Simulation summary

crystal  space group  functional  remark  formation energy from the elements [eV per atom]
rhombohedral Zn3Mg2S2Te3  R3m, No. 160  HSE06  -  -0.87
tetragonal InAu4Sc5  P4/mmm, No. 123  HSE06  doubtful: it includes the strain energy of another functional's geometry  -0.79
UWB4  Cmmm  r²SCAN  doubtful  -0.54
Sr6Te3S2Se  C2  BLYP  doubtful: it includes the strain energy of another functional's geometry  -2.00
TiVO4  C2/m  r²SCAN  -  -2.97
orthorhombic SnZrS4  Imma, No. 74  rSCAN  doubtful: it includes the strain energy of another functional's geometry  -1.09
Cs4PdPtNi2H12  C2/m  r²SCAN  -  -0.26
monoclinic ZnSr2NAs  P2_1/m, No. 11  PBEsol  -  -0.87
orthorhombic CuIr2Sr2Si3  Amm2, No. 38  r2SCAN+SOC  doubtful: it includes the strain energy of another functional's geometry  -0.71
orthorhombic Rh3RuOs2Ba3P6  F222, No. 22  PBEsol  -  -0.96
AgCu2Al  Pmmn  PET-OMat-S (machine-learned potential)  -  -0.10
Rb8K4As3P  Imm2  PBEsol  -  -0.27
Mn3V3Si2  Pn-3m  PBEsol  doubtful  -0.30
orthorhombic Sc4AsS2  Cmcm, No. 63  MACE-MPA-0 (machine-learned potential)  -  -1.51
Cr3Pt2Au3  Cmmm  r2SCAN+rVV10  not the ground state  -0.08
Pd2Au8InSn  P-1  SCAN+rVV10  doubtful: it includes the strain energy of another functional's geometry  -0.15